Calculated properties

DFT-PBEsol run on wolframite-type scandium orthoniobate (P2/c) finished: a-axis lattice constant = 4.808 angstrom, lattice parameter b = 5.665 angstrom, unit-cell edge length c = 5.073 angstrom